Simulation summary

CsMgAgO2 (Cmme) by optPBE-vdW (remark: without LO-TO splitting) => highest zone-center phonon 532 cm⁻¹
HfYB4 (Pmmm) by GGA-PBEsol (remark: without LO-TO splitting) => highest zone-center phonon 805 cm⁻¹
WPtNi2 (I-4m2) by HSE (remark: without LO-TO splitting) => highest zone-center phonon 261 cm⁻¹
InGa3As4 (P-4m2) by GGA-PBEsol (remark: without LO-TO splitting) => highest zone-center phonon 262 cm⁻¹